DFT results

[rev-vdW-DF2] H/Si(110) (H-capped everywhere but the reacting site), band of the Si-H stretch of SiH bonded to three Si (2 modes per cell) at the reacting site after the step Cl* + H* → HCl(g) (at two bonded surface atoms (Ge-Cl and Ge-H)), in-plane cell area of 1.3 nm² (remark: the product may have lower forms): intensity-weighted band center in the harmonic approximation = 2064 1/cm
[DFT (PBEsol)] β-Si₃N₄(0001) surface terminated with 6.0 NH₂ and 6.0 NH per nm², band of the scissor of NH2 bonded to Si (5 modes per cell) at the reacting site before the step N-H* + Hf(NMe2)4 → N-Hf(NMe2)3* + HNMe2, in-plane cell area of 1.5 nm² (remark: such values missed their lab check in r2SCAN+rVV10): intensity-weighted band center in the harmonic approximation = 1444 1/cm
[rev-vdW-DF2] α-cristobalite SiO2(101) with 4.9 single silanols per nm², band of the O-H stretch of hydrogen-bonded OH bonded to Si (the lower in wavenumber of 2 such; one mode per cell) at the reacting site before the step O-Hf(C5H5)(NMe2)2* → O-HfH(C5H5)(NMe2)* + MeN=CH2 (earlier: HfCp(NMe2)3 binds at O-H and loses NMe2 as HNMe2), 1.6 nm² cell (remark: such values missed their lab check in r2SCAN+rVV10): band position (harmonic approximation) = 2405 1/cm